elementary step Nb(CO)4* + * → Nb(CO)3* + CO* on Si-terminated NbSi2(10-12) by rev-vdW-DF2 => dTS(Nb-C), breaking bond 2.30 Å, abs(ν_imag) at the TS, rigid slab 222 cm⁻¹, net adsorbate charge at the transition state from Bader analysis -0.24 e, ZPE correction to Ea,fwd -0.03 eV